Crystal, Case, Method, Remark, Result
O vacancy plus F close to the interface between amorphous Al₂O₃ and β-phase Ga₂O₃(-201), distance from interface 1 into the amorphous Al₂O₃: 5.0 Å, r2SCAN, one site in one model; a lower structure may be missing; not checked against measurements, "passivation reaction energy (negative if exothermic) exchanging atoms with F2 molecules (Fermi level at mid-gap of β-Ga2O3) -3.88 eV; passivation reaction energy (negative if exothermic) from HF, releasing 1/2 H2 (Fermi level at mid-gap of β-Ga2O3) -1.06 eV"
O-deficient site (V_O) with added F close to the a-HfO₂/a-Al₂O₃ interface, distance from interface 1 into the amorphous Al₂O₃: 1.9 Å, HSE06, one site in one model; a lower structure may be missing; not checked against measurements, "passivation reaction energy (negative if exothermic) exchanging atoms with F2 molecules (Fermi level at mid-gap of amorphous HfO2) -4.83 eV; passivation reaction energy (negative if exothermic) from HF, releasing 1/2 H2 (Fermi level at mid-gap of amorphous HfO2) -1.92 eV"